Within LDA on r2SCAN+rVV10 geometries, a substrate-free HfO$_{2}$ film 6 cation layers thick, cut parallel to the (110) plane of the tetragonal P42/nmc crystal (indexed with a = 3.6 Å, b = 3.6 Å, c = 5.2 Å, 2 × (O → NH) per 26 Å² on each surface) (remark: not checked against measurements) is found to have a total energy of the corresponding bulk phase relative to the bulk m-phase (P21/c) of 114.6 meV per cation. a free-standing (010) film of 2 cation layers cut from non-polar orthorhombic (Pbcn) Hf0.5Zr0.5O2 (indexed on a 4.9 × 5.7 × 5.2 Å cell, Hf and Zr in alternate planes, bare) was studied in one-shot HSE06 on r2SCAN+rVV10 orbitals and geometries (remark: not checked against measurements), where its total energy of the corresponding bulk phase relative to the bulk m-phase (P21/c) equals 82.2 meV per cation. Within PBEsol on r2SCAN+rVV10 geometries, a free-standing (101) film of 8 cation layers cut from polar orthorhombic (Pca21) ZrO2 (polar axis c, with 3 × (O replaced by 2 F) on each face per 37 Å² cell) (remark: not checked against measurements) is found to have a total energy of the corresponding bulk phase relative to the bulk m-phase (P21/c) of 52.3 meV per cation.